Simulation summary

Formula	Symmetry	Case	Theory	Remark	Only stable charge state q [e]
Ga₇AlAs₈	F4̄3m, No. 216	substitutional Er on the Al site, chemically ordered alloy	DD-RSH-CAM	-	0.00
MgZn7Se8	F-43m	Mn on Mg's site, an ordered alloy	HSE06	this method missed its lab check	0.00
Al4Sb3As	P-43m	Y on Al's site, an ordered alloy	HSE06	-	0.00